{"compound": "gas-phase dissociative electron attachment e⁻ + Se(tBu)Cl → SeCl + tBu⁻", "method": "CCSD(T)//ωB97X-D3(BJ)", "remark": "not checked against measurements", "thermochemical threshold Eth(0 K) [eV]": 2.63}